{"compound": "C10H10Br4Cl2N2O2U", "space_group": "P-1, triclinic", "method": "r²SCAN+rVV10", "formation enthalpy [eV per atom]": -0.53}